Simulation summary

## tetragonal strontium titanium oxide in I4/mcm, #140, titanium–oxygen divacancy, charge -2, on the O site with 2 Ti at 1.96 Å and 4 Sr at 2.67 to 2.85 Å, atom: Sr with 12 O at 2.64 to 3.15 Å, 3.1 Å from the defect
PBEsol ΔSCF on r2SCAN geometries results
remark: such values missed their lab check, which had only other elements
ΔBE(Sr 3d) vs. defect-free bulk: 0.14 eV